harmonic transition-state theory on optB88-vdW//rev-vdW-DF2 run on the reaction CH3CH2CH2C* → CH3CH2CHC* + H* on Ir(111) (remark: the same calculation in rev-vdW-DF2 missed its lab check on barriers) finished: log10 k_fwd (s⁻¹) at 200 °C = 5.3, log10 k_fwd (s⁻¹) at 300 °C = 6.6, log10 k_fwd (s⁻¹) at 400 °C = 7.5, log₁₀(k_−1/s⁻¹), reverse step, per site with θ = 1 for each reacting adsorbate, T = 300 °C = 6.4
harmonic transition-state theory on optB88-vdW//rev-vdW-DF2 run on AlCl₃* + NiCl₂* → AlCl₄* + NiCl* on NiAl(110) (Al/Ni termination) (remark: the same calculation in rev-vdW-DF2 missed its lab check on barriers; only an estimate, as no saddle converged; further bonds break past the saddle) finished: log10(k_f/s⁻¹) at 200 °C, per site at unit coverages = 7.7, log10(k_f/s⁻¹) at 300 °C, per site at unit coverages = 8.4, log10(k_f/s⁻¹) at 400 °C, per site at unit coverages = 8.9, log₁₀(k_−1/s⁻¹), reverse step, per site with θ = 1 for each reacting adsorbate, T = 300 °C = 12.4
harmonic transition-state theory on rev-vdW-DF2 run on the reaction AlCl* → Al* + Cl* on W(110) (remark: this method missed its lab check on barriers; DFT didn't follow the whole path) finished: log10 k_fwd (s⁻¹) at 200 °C = 7.9, log10 k_fwd (s⁻¹) at 300 °C = 8.6, log10 k_fwd (s⁻¹) at 400 °C = 9.2, log₁₀(k_−1/s⁻¹), reverse step, per site with θ = 1 for each reacting adsorbate, T = 300 °C = 8.1, log10 of the reactive sticking coefficient at 300 °C = 0.0
harmonic transition-state theory on RPBE//rev-vdW-DF2 run on H₂* + Cl* → HCl* + H* step on the Si-terminated (111) facet of CoSi₂ finished: log10(k_f/s⁻¹) at 200 °C, per site at unit coverages = -1.9, log10(k_f/s⁻¹) at 300 °C, per site at unit coverages = 0.1, log10(k_f/s⁻¹) at 400 °C, per site at unit coverages = 1.4, log₁₀(k_−1/s⁻¹), reverse step, per site with θ = 1 for each reacting adsorbate, T = 300 °C = 4.5
harmonic transition-state theory on r2SCAN+rVV10//rev-vdW-DF2 run on dissociation of adsorbed PF into F and P adatoms on Si-terminated PtSi(011) (lattice constants b < a < c) (remark: the same calculation in rev-vdW-DF2 missed its lab check on barriers) finished: log10 k_fwd (s⁻¹) at 200 °C = 8.4, log10 k_fwd (s⁻¹) at 300 °C = 9.1, log10 k_fwd (s⁻¹) at 400 °C = 9.6, log₁₀(k_−1/s⁻¹), reverse step, per site with θ = 1 for each reacting adsorbate, T = 300 °C = -3.1
harmonic transition-state theory on RPBE//rev-vdW-DF2 run on TiF₃* dissociation into TiF₂* and F* on Si-terminated C54 TiSi₂(111) with 8.8 Si adatoms per nm², simulation cell of 1.36 nm² in the surface plane finished: log10 k_fwd (s⁻¹) at 200 °C = 5.8, log10 k_fwd (s⁻¹) at 300 °C = 6.9, log10 k_fwd (s⁻¹) at 400 °C = 7.6, log₁₀(k_−1/s⁻¹), reverse step, per site with θ = 1 for each reacting adsorbate, T = 300 °C = 7.4
harmonic transition-state theory on optB88-vdW//rev-vdW-DF2 run on Al–Br scission (Al(CH₃CH(CH₂)CH₃)Br₂* → Al(CH₃CH(CH₂)CH₃)Br* + Br*) on the Al termination of γ-TiAl(110) (remark: the same calculation in rev-vdW-DF2 missed its lab check on barriers) finished: log10 k_fwd (s⁻¹) at 200 °C = 11.5, log10 k_fwd (s⁻¹) at 300 °C = 11.7, log10 k_fwd (s⁻¹) at 400 °C = 11.8, log₁₀(k_−1/s⁻¹), reverse step, per site with θ = 1 for each reacting adsorbate, T = 300 °C = 12.4, log10 of the reactive sticking coefficient at 300 °C = 0.0
harmonic transition-state theory on rev-vdW-DF2 run on the reaction TaNBr2* + H* → TaNBr* + HBr* on N-terminated ε-TaN(10-11) (remark: this method missed its lab check on barriers; only an estimate, as no saddle converged) finished: log10(k_f/s⁻¹) at 200 °C, per site at unit coverages = -13.5, log10(k_f/s⁻¹) at 300 °C, per site at unit coverages = -8.6, log10(k_f/s⁻¹) at 400 °C, per site at unit coverages = -5.2
harmonic transition-state theory on optB88-vdW//rev-vdW-DF2 run on dissociation of CHCHCHCHC* into CCHCHCHC* and H* on Si-terminated hexagonal MoSi₂(10-11) (remark: the same calculation in rev-vdW-DF2 missed its lab check on barriers) finished: log10 k_fwd (s⁻¹) at 200 °C = -4.8, log10 k_fwd (s⁻¹) at 300 °C = -1.6, log10 k_fwd (s⁻¹) at 400 °C = 0.7, log₁₀(k_−1/s⁻¹), reverse step, per site with θ = 1 for each reacting adsorbate, T = 300 °C = -0.8
harmonic transition-state theory on rev-vdW-DF2 run on surface reaction CHOH_ads → HCO_ads + H_ads on CoAl(110), Al/Co termination (remark: this method missed its lab check on barriers) finished: log10 k_fwd (s⁻¹) at 200 °C = 8.9, log10 k_fwd (s⁻¹) at 300 °C = 9.8, log10 k_fwd (s⁻¹) at 400 °C = 10.4, log₁₀(k_−1/s⁻¹), reverse step, per site with θ = 1 for each reacting adsorbate, T = 300 °C = -1.0
harmonic transition-state theory on rev-vdW-DF2 run on CH₂NH₂(a) → CH₂(a) + NH₂(a) on the rhodium (111) surface (remark: this method missed its lab check on barriers) finished: log10 k_fwd (s⁻¹) at 200 °C = -1.1, log10 k_fwd (s⁻¹) at 300 °C = 1.5, log10 k_fwd (s⁻¹) at 400 °C = 3.3, log₁₀(k_−1/s⁻¹), reverse step, per site with θ = 1 for each reacting adsorbate, T = 300 °C = 0.7
harmonic transition-state theory on rev-vdW-DF2 run on surface reaction CH₃N(C)CH₃_ads → N(CH₃)₂_ads + C_ads at the Al/Rh-terminated (110) surface of RhAl (remark: this method missed its lab check on barriers) finished: log10 k_fwd (s⁻¹) at 200 °C = -6.0, log10 k_fwd (s⁻¹) at 300 °C = -2.7, log10 k_fwd (s⁻¹) at 400 °C = -0.4, log₁₀(k_−1/s⁻¹), reverse step, per site with θ = 1 for each reacting adsorbate, T = 300 °C = 10.3